| Formula | Symmetry | Case | Theory | Remark | Result | expt. |
|---|---|---|---|---|---|---|
| tetragonal carbon dioxide (CO2) | P42/mnm, no. 136 | - | HSE06+D3 | doubtful: two programs disagree under rVV10 | harmonic average of the effective mass of holes over crystal directions 3.472 m_0 | - |
| tetragonal calcium thiogallate (CaGa2S4) | I4/m, no. 87 | - | mBEEF | doubtful | harmonic average of the effective mass of holes over crystal directions 0.903 m_0 | - |
| triclinic C17H22O5S | P1, no. 1 | under 1.5 GPa pressure | optB86b-vdW | doubtful | harmonic average of the effective mass of holes over crystal directions 4.929 m_0 | - |
| Si | C2/m | +3.6% biaxial strain in the (010) plane, other dimensions held | r2SCAN | - | harmonic average of the effective mass of holes over crystal directions 0.256 m_0; strain energy 35.07 meV atom⁻¹; average of the two in-plane principal stresses (tension taken as positive) 6.898 GPa | unstrained Si (phase not stated): hole mass 0.16 m_e (lowest hole mass) |
| wurtzite aluminum phosphide | - | -1.5% isotropic strain within the (0001) plane | PBEsol | - | harmonic average of the effective mass of holes over crystal directions 0.433 m_0; strain energy 5.525 meV atom⁻¹; average of the two in-plane principal stresses (tension taken as positive) -2.936 GPa | - |
| tetragonal NaBeSb | P4/nmm, no. 129 | lattice fixed to that of NaBeAs | PBEsol | - | harmonic average of the effective mass of holes over crystal directions 0.205 m_0 | - |
| CdMg3Se2Te2 | R3m | - | r2SCAN | - | harmonic average of the effective mass of holes over crystal directions 0.501 m_0 | - |
| tetragonal CClP | I4mm, no. 107 | under 1.5 GPa pressure | MS0 | - | harmonic average of the effective mass of holes over crystal directions 1.111 m_0 | - |
| tetragonal Sr4Zr3TiO12 | P4/mmm, no. 123 | under 2 GPa pressure | r2SCAN | doubtful | harmonic average of the effective mass of holes over crystal directions 1.433 m_0 | - |
| LiTlO | P63mc | - | LDA | - | harmonic average of the effective mass of holes over crystal directions 0.979 m_0 | - |
| trigonal ZrSe2O6 | P-3m1, no. 164 | +3% (0001) biaxial strain, out-of-plane dimension fixed | rev-vdW-DF2 | - | harmonic average of the effective mass of holes over crystal directions 1.918 m_0; strain energy 15.70 meV atom⁻¹; average of the two in-plane principal stresses (tension taken as positive) 5.310 GPa | - |
| monoclinic Al2Te2S3 | C2/m, no. 12 | - | r²SCAN+D3(BJ) | doubtful | harmonic average of the effective mass of holes over crystal directions 0.243 m_0 | - |
| hexagonal WSSe | P-6m2, no. 187 | +0.5% isotropic strain within the (0001) plane | GFN1-xTB (tight binding) | doubtful: it relaxed to a cell whose proportions differ from the given one's by over 8% | harmonic average of the effective mass of holes over crystal directions 1.153 m_0; strain energy 0.606 meV atom⁻¹; average of the two in-plane principal stresses (tension taken as positive) 1.077 GPa | - |
| CsSbF4 | C2 | on the lattice of CsAsF4 | SCAN+rVV10 | doubtful | harmonic average of the effective mass of holes over crystal directions 3.841 m_0 | - |
| trigonal Bi4As2Se3 | P-3m1, no. 164 | - | LDA | - | harmonic average of the effective mass of holes over crystal directions 0.345 m_0 | - |
| tetragonal LuTaN2O | P4mm, no. 99 | under 10 GPa pressure | HLE17 | - | harmonic average of the effective mass of holes over crystal directions 0.493 m_0 | - |